DFT results

At the r²SCAN+SOC level, tetragonal BaPdP in I4_1md, No. 109 shows a density of electronic states g(E) within roughly 0.2 eV on either side of the Fermi level of 0.576 states/eV per atom. At the DFT-LDA level, the (10-11) surface of rhombohedral GeSb2Te4 in R-3m, No. 166 (7.3-Å-thick slab) shows a density of electronic states g(E) within roughly 0.2 eV on either side of the Fermi level of 0.485 states/eV per atom. At the AM05 level, a film with its surfaces parallel to the (100) planes of VRh2 (with a thickness of about 10 Å) shows a density of electronic states g(E) within roughly 0.2 eV on either side of the Fermi level of 1.042 states/eV per atom. At the r²SCAN+SOC level, the (110) surface of tetragonal Au4Si in I-42m, No. 121 (15.9-Å-thick slab) shows a density of electronic states g(E) within roughly 0.2 eV on either side of the Fermi level of 0.143 states/eV per atom. At the HISS level, tetragonal Ti2Co2In in P4/mbm, No. 127 shows a density of electronic states g(E) within roughly 0.2 eV on either side of the Fermi level of 0.434 states/eV per atom. At the BEEF-vdW level, the (110) surface of tetragonal Y3CuZn2 in P4/mmm, No. 123 (9.8-Å-thick slab) shows a density of electronic states g(E) within roughly 0.2 eV on either side of the Fermi level of 1.035 states/eV per atom. According to HSEsol, the (010) surface of monoclinic Ru2CoNiGe4 in Cm, No. 8 (7.5-Å-thick slab) has a density of electronic states g(E) within roughly 0.2 eV on either side of the Fermi level of 0.321 states/eV per atom. At the r2SCAN meta-GGA level, a film with its surfaces parallel to the (110) planes of ScTiCo2 (~8 Å thick, outermost Sc replaced by Mg) shows a density of electronic states g(E) within roughly 0.2 eV on either side of the Fermi level of 0.836 states/eV per atom. At the DFT (PBEsol) level, the (100) surface of tetragonal LaRu2SiAs in I4mm, No. 107 (12.6-Å-thick slab) shows a density of electronic states g(E) within roughly 0.2 eV on either side of the Fermi level of 0.518 states/eV per atom. At the r2SCAN meta-GGA level, the (0001) surface of Au6Zn8Ga in R-3 (10.7 Å film) shows a density of electronic states g(E) within roughly 0.2 eV on either side of the Fermi level of 0.350 states/eV per atom. According to HSE06 hybrid DFT, the (100) surface of orthorhombic La2Ir2Cu in Immm, No. 71 (4.3-Å-thick slab) (remark: doubtful) has a density of electronic states g(E) within roughly 0.2 eV on either side of the Fermi level of 0.519 states/eV per atom. According to rev-vdW-DF2, C40 VSi2 in P6222 has a density of electronic states g(E) within roughly 0.2 eV on either side of the Fermi level of 0.581 states/eV per atom. At the r2SCAN meta-GGA level, the (010) surface of orthorhombic SrCa2In2Ge in Cmcm, No. 63 (11.7-Å-thick slab) shows a density of electronic states g(E) within roughly 0.2 eV on either side of the Fermi level of 0.385 states/eV per atom. According to DFT (PBEsol), the (10-10) surface of rhombohedral CuPtF6 in R-3, No. 148 (7.2-Å-thick slab) has a density of electronic states g(E) within roughly 0.2 eV on either side of the Fermi level of 0.570 states/eV per atom, a spin polarisation near the Fermi level of -77.66 % and a largest local spin magnetic moment μ_spin of 0.825 μB. According to HISS, a film with its surfaces parallel to the (11-20) planes of PdSe2 (~8 Å thick, outermost Pd replaced by Mo) has a density of electronic states g(E) within roughly 0.2 eV on either side of the Fermi level of 0.356 states/eV per atom. According to r2SCAN meta-GGA, the (101) surface of tetragonal NaFeP in P4/nmm, No. 129 (9.8-Å-thick slab) has a density of electronic states g(E) within roughly 0.2 eV on either side of the Fermi level of 0.415 states/eV per atom, a spin polarisation near the Fermi level of 49.58 % and a largest local spin magnetic moment μ_spin of 2.388 μB. According to DFT (PBEsol), the (100) surface of tetragonal Sc3SiN in P4/mbm, No. 127 (9.1-Å-thick slab) has a density of electronic states g(E) within roughly 0.2 eV on either side of the Fermi level of 0.906 states/eV per atom. At the r2SCAN meta-GGA level, a film with its surfaces parallel to the (001) planes of HfCrP (with a thickness of about 8 Å) (remark: doubtful) shows a density of electronic states g(E) within roughly 0.2 eV on either side of the Fermi level of 0.611 states/eV per atom, a spin polarisation near the Fermi level of 42.42 % and a largest local spin magnetic moment μ_spin of 2.651 μB. According to r2SCAN meta-GGA, the (010) surface of orthorhombic SrZnGa in Imm2, No. 44 (11.3-Å-thick slab) (remark: doubtful) has a density of electronic states g(E) within roughly 0.2 eV on either side of the Fermi level of 0.410 states/eV per atom. According to r2SCAN meta-GGA, the (100) surface of tetragonal TaRh2Zn in I4/mmm, No. 139 (6.1-Å-thick slab) has a density of electronic states g(E) within roughly 0.2 eV on either side of the Fermi level of 0.978 states/eV per atom. At the HSE06 hybrid DFT level, the (010) surface of orthorhombic Y6Zn5Al in Cmmm, No. 65 (15.0-Å-thick slab) shows a density of electronic states g(E) within roughly 0.2 eV on either side of the Fermi level of 0.623 states/eV per atom. According to HSE12s, the (010) surface of orthorhombic NiPS in Pca2_1, No. 29 (11.0-Å-thick slab) has a density of electronic states g(E) within roughly 0.2 eV on either side of the Fermi level of 0.240 states/eV per atom. According to DFT (PBEsol), the (110) surface of monoclinic Pd3Se4 in C2/m, No. 12 (10.9-Å-thick slab) has a density of electronic states g(E) within roughly 0.2 eV on either side of the Fermi level of 0.472 states/eV per atom. At the HSE06 hybrid DFT level, tetragonal LaYInGa in P4mm, No. 99 shows a density of electronic states g(E) within roughly 0.2 eV on either side of the Fermi level of 0.460 states/eV per atom and an average electron speed at the Fermi level of 5.052 10⁵ m/s.